Simulation summary

Task: estimate the r2SCAN result for Br substituting for Se (next to 2 Cu and 2 Ge) in orthorhombic Cu2GeSe3 in Imm2 (1 in 15).
Answer: density of states within about 0.4 eV of the Fermi energy 0.262 states/eV per atom

Task: estimate the PBEsol result for the point defect S(O) (next to 1 Hf and 1 Zr) in trigonal ZrHf2Ba3O9 in #164 (1 out of 18).
Answer: substitution energy 3.59 eV

Task: estimate the vdW-DF-cx result for TiNb3C2P2 in P3m1.
Answer: calculated bandgap energy 0.00 eV

Task: estimate the r2SCAN result for In substituting for Pd (site 4 of 5) in ScZr3Pd12 in P4/mmm (1 in 24).
Answer: density of states within about 0.4 eV of the Fermi energy 0.434 states/eV per atom

Q: What does PBEsol give for the (001) surface of Rh2WO6 in P42/mnm (4.5 Å film)?
A: The surface energy σ is 2.06 J/m2.

Q: What does r2SCAN give for TaMoCuAl8 in Cm (remark: doubtful: the average over energy may be far from the value at the Fermi level itself, and can even change the other way)?
A: The density of states within about 0.4 eV of the Fermi energy is 0.224 states/eV per atom.

Task: estimate the r2SCAN result for triclinic Zn4Pt4Mg5 in #2.
Answer: density of states within about 0.4 eV of the Fermi energy 0.281 states/eV per atom

Task: estimate the optB88-vdW result for tetragonal CrTa2B2 in #127.
Answer: density of states within about 0.4 eV of the Fermi energy 0.294 states/eV per atom